- ThPd2Si2 (I4/mmm), Li substituting for Pd (Li_Pd), 1 out of 10: DFT-PBEsol density of states within about 0.4 eV of the Fermi level 0.452 states/eV per atom
- GeSiO4 (Cc), (010) surface, 4.4 Å film: HSE06@PBE calculated band gap 6.1 eV
- Z phase (NbCrN), (100) surface, 6.0 Å thick film: RPBE (remark: doubtful) density of states within about 0.2 eV of the Fermi level 0.804 states/eV per atom
- HgZnS2(11-20) slab (P3m1), 3.9 Å thick film: DFT-PBE calculated band gap 2.3 eV
- LiGaO2 (Pna21), (100) surface, 5.4 Å film: PW91 (remark: doubtful: it includes the strain energy of another functional's geometry) surface energy 1.1 J/m²
- MgV2O6 (Amm2): PBE+U (remark: doubtful) mean electron mass 2.23 electron masses
- W4Mo(0001) slab (R-3m), 18.2 Å thick film: DFT-PBE density of states within about 0.2 eV of the Fermi level 0.475 states/eV per atom
- NbSi3C4 (P3m1), Al substituting for Si (Al_Si) (site 2 of 3), 1 out of 12: DFT-PBEsol (remark: doubtful: the average over energy may be far from the value at the Fermi level itself, and can even change the other way) density of states within about 0.4 eV of the Fermi level 0.238 states/eV per atom
- WMoGe2Si2(010) slab (Amm2), 9.3 Å thick film: DFT-PBE mean distance to the nearest neighbour 2.557 Å, distance between the film's outermost nuclei 7.444 Å, shortest distance between two atoms 2.531 Å
- α-aluminum oxide(0001) slab, 6.5 Å thick film: rigid-ion Morse (force field) surface energy 2.7 J/m² [experimental value: Al2O3 (R-3c): mean surface energy 1 J/m² (from equilibrium with liquid nickel, sessile drop)]
- Ti3HfCN3 (P4/mmm), F substituting for N (F_N) (next to 6 Ti), 1 out of 12: DFT (LDA) density of states within about 0.4 eV of the Fermi level 0.372 states/eV per atom
- FeB-type TiSi (Pnma): DFT-PBEsol volume 15 Å³ per atom